a-SiO$_{2}$ functionalized with OH at 4.1 groups/nm², N atom (in C6H20AlN3; bonded to 2 C and Al) of reacted Al(NMe2)3 (turned into C6H20AlN3 (with H2 from the slab, on O)), areal coverage of 0.69 per square nanometer by HSE06 ΔSCF on r2SCAN+rVV10 geometries (remark: not checked against measurements; one small patch, and a learned potential made the glass; the surface is metastable, as it has a lower form; other products may be lower) => N 1s BE shift referenced to N with 2 C and one Al as bonded neighbours in Al(NMe2)3 vapour 0.23 eV
beta-Si3N4 [P63/m], N on Si's site, charge -3, atom: N with 2 Si at 1.61 Å, 1.9 Å from the defect by PBEsol ΔSCF on r2SCAN geometries (remark: such values missed their lab check) => nitrogen 1s core-electron binding energy minus its value at the same site in the defect-free lattice -3.94 eV, N 1s XPS chemical shift vs. the mean of all nitrogen sites in the defect-free crystal -3.84 eV